Simulation summary

We ran DFT (PBEsol) on the band of the O-H stretch of hydrogen-bonded OH bonded to two Hf (3 modes per cell) on hydroxylated monoclinic HfO2(-111), with 2.3 terminal OH, 2.3 bridging OH and 2.3 H2O per nm² (1.3 nm² cell) (remark: such values missed their lab check in r2SCAN+rVV10) and found that its intensity-weighted mean harmonic frequency is 3353 1/cm. When a C–Mg defect pair (CSi–MgSi) in β-Si3N4 (charge 0, C1 symmetry, local vibrational mode: the highest of 4 found about its light atoms, mainly a stretch of N-C) is calculated with RPBE at r2SCAN's lattice (remark: further local modes may be missing), the harmonic frequency ω is 1451 1/cm. When the band of the bend of OH bonded to Si (the 2nd highest in wavenumber of 3 such; one mode per cell) at the reacting site after the step O-H* + SiMe2(NMe2)2 → O-SiMe(NMe2)2* + CH4 on amorphous SiO2 surface with 4.1 OH groups per nm² (1.5 nm² per periodic cell) is calculated with rev-vdW-DF2 (remark: such values missed their lab check in r2SCAN+rVV10; one small patch, and a learned potential made the glass; the product may have lower forms), the harmonic frequency ω is 1056 1/cm. When the band of the antisymmetric Si-H stretch of SiH3 bonded to Si (2 modes per cell) at the reacting site after the step SiH4(g) → SiH3* + H* (at the two atoms of one dimer (bare Si and bare Si)) on clean Si(001)-2×1 (2.4 nm² cell) is calculated with r2SCAN+rVV10 (remark: the product may have lower forms), the intensity-weighted mean harmonic frequency is 2211 1/cm, the anharmonicity-corrected wavenumber (Morse model) is 2134 1/cm and the harmonic frequency with H replaced by D is 1598 1/cm. We ran ωB97X-D3(BJ) on gaseous OsBr2⁻ (quartet, anion of: osmium dibromide) and found that its mode 1 harmonic frequency (4 modes sorted low to high) is 61 1/cm, its mode 2 harmonic frequency (4 modes sorted low to high) is 61 1/cm, its mode 3 harmonic frequency (4 modes sorted low to high) is 213 1/cm and its mode 4 harmonic frequency (4 modes sorted low to high) is 254 1/cm. We ran DFT (PBEsol) on the band of the bend of OH bonded to two Al (the 2nd highest in wavenumber of 6 such; one mode per cell) on amorphous Al2O3 surface with 7.2 OH groups per nm² (1.1 nm² per periodic cell) (remark: such values missed their lab check in r2SCAN+rVV10; one small patch, and a learned potential made the glass) and found that its harmonic frequency ω is 1091 1/cm. When gaseous RhH(CO)⁺ (doublet, cation of: carbonylhydridorhodium) is calculated with ωB97X-D3(BJ), the mode 1 harmonic frequency (6 modes sorted low to high) is 346 1/cm, the mode 2 harmonic frequency (6 modes sorted low to high) is 363 1/cm, the mode 3 harmonic frequency (6 modes sorted low to high) is 436 1/cm, the mode 4 harmonic frequency (6 modes sorted low to high) is 792 1/cm, the mode 5 harmonic frequency (6 modes sorted low to high) is 2292 1/cm and the mode 6 harmonic frequency (6 modes sorted low to high) is 2322 1/cm. We ran rev-vdW-DF2 on the band of the symmetric C-H stretch of CH3 bonded to N (6 modes per cell) at the reacting site after the step O-H* + Hf(NMe2)4 → O-Hf(NMe2)3* + HNMe2 on Ge(100)-(2×1), with one OH and one H on each dimer, and every OH on the same side of the row (1.3 nm² cell) (remark: the product may have lower forms) and found that its intensity-weighted mean harmonic frequency is 2853 1/cm.